Simulation summary

Calculations on the γ-line for a rigid shift of 1/6[11$\bar{2}$] on the (111) plane of intermetallic TiAl [P4/mmm] (ε$_⊥$ = +3% (tension positive), energies as enthalpies at the resulting constant normal stress) with DFT (r2SCAN) (remark: not checked against measurements) yield a theoretical shear strength from the maximum slope of the γ-surface slip path, with relaxation only perpendicular to the slip plane of 4.15 GPa.
Calculations on slip by 1/2[11-1] on (112) in IrAl [Pm-3m] with DFT (r2SCAN) (remark: not checked against measurements) yield a theoretical shear strength from the maximum slope of the γ-surface slip path, with relaxation only perpendicular to the slip plane of 14.88 GPa and a GSFE at full slip (normal relaxation only) of 1685 mJ/m².